At the rVV10 level, ReSn2S2Se4 (P3m1) shows a cell volume per atom of 24.3 Å³/atom. At the r2SCAN+D3(BJ) level, BrCl<sub>3</sub>Sb<sub>4</sub>Se<sub>4</sub> (P3m1) (-1.2% uniaxial strain along [1-100]) shows a cell volume per atom of 28.5 Å³/atom. At the r²SCAN level, AgPd<sub>2</sub>V (P4/mmm) shows a cell volume per atom of 15.0 Å³/atom. At the r2SCAN+D3(BJ)-ATM level, Al<sub>4</sub>Ru<sub>2</sub>Sc<sub>3</sub>Ti<sub>3</sub> (I4/mmm) (+4.5% shear strain between [100] and [001]) shows an electronic density of states near the Fermi level (within about 0.4 eV) of 0.704 states/eV per atom, an energy relative to the unstrained structure of 9.073 meV atom⁻¹ and a τ of 3.940 GPa. At the GGA-PBEsol level, LaSc2In2N5 (Imm2) (remark: doubtful) shows an average electron effective mass of 0.74 m_e. According to PET-OMAD-S (machine-learned potential), AlB2-type niobium diboride (-0.8% biaxial strain in the (10-10) plane) (remark: without LO-TO splitting) has a highest phonon wavenumber at q = 0 (without LO–TO splitting) of 785 1/cm. At the PBE0 level, GaInO<sub>3</sub> (R3c) (+1.5% biaxial strain in the (0001) plane) shows a calculated bandgap of 3.91 eV. Measurements on unstrained GaInO3 (β-Ga2O3 type, C2/m) find a band gap of 3.3 eV (approximate). At the sX-LDA level, Ag<sub>3</sub>AsSe<sub>4</sub> (P-43m) shows a calculated bandgap of 0.00 eV.